DFT results

(100)-oriented Nb4CrN5 surface [I4/m], 3.4 Å film by MACE-MPA-0 (machine-learned potential) => surface energy 1.39 J/m2
NbSe2I2, neutral selenium vacancy (site 1 of 2) in a sheet, 30-atom cell by DFT-r2SCAN => height between the outermost atoms 4.563 Å, largest shift of a host atom 1.273 Å
Hf2TiPd2Ni2Sb4 [P1], Ag substituting for Ni (site 1 of 2), 1 in 6 by DFT-PBEsol => substitution energy 1.47 eV
Ca2Zn3GaGe4 [C222] by r2SCAN-L => density of states within about 0.4 eV of the Fermi level 0.214 states/eV per atom